Computed values

SrCaSb (I4/mmm), at 2 GPa
functional: r2SCAN meta-GGA
theoretical band gap: 0.22 eV

GaCl2Br (C2/m), at 3 GPa
functional: sX-LDA
theoretical band gap: 4.58 eV

orthorhombic In3P2As (Pmm2)
functional: r²SCAN50
theoretical band gap: 3.21 eV

cubic ordered Ge0.5Si2.5N4 (F-43m), -0.8% strain applied along the [111] axis
functional: PBEsol+D3
theoretical band gap: 3.32 eV

trigonal Pt2HfSe5Te (P3m1), under biaxial strain of -1.6% in the (0001) plane
functional: DFT-LDA
remark: doubtful: the gap is so narrow that the bands may be crossed or inverted
theoretical band gap: 0.07 eV

Au4CuIn (P3m1)
functional: HSEsol
theoretical band gap: 0.00 eV

orthorhombic MgSiO3 (magnesium metasilicate) (Ibam)
functional: r²SCAN+D3(BJ)-ATM
theoretical band gap: 4.99 eV
lab value: MgSiO3 (enstatite, Pbca): band gap 8.8 eV (300 K, normal-incidence specular reflectance)

Rb2TeCl4I2 (I4/m), on the lattice of Cs2TeCl4I2
functional: r2SCAN meta-GGA
theoretical band gap: 2.22 eV

Zr2NS (P63/mmc), on the lattice of Zr2CS
functional: HSE06 hybrid DFT
theoretical band gap: 0.00 eV

rhombohedral ordered In0.25Ga0.75As0.25Sb0.75 (R3m), under biaxial strain of -4.5% in the (0001) plane
functional: DFT (PBEsol)
theoretical band gap: 0.00 eV

trigonal ordered In0.5Al0.5P0.5As0.5 (P3m1)
functional: HSE06 hybrid DFT
theoretical band gap: 2.03 eV

rhombohedral CsAuF6 (cesium hexafluoroaurate) (R-3m), under biaxial strain of -0.5% in the (0001) plane
functional: PBE0-1/3+SOC
theoretical band gap: 6.45 eV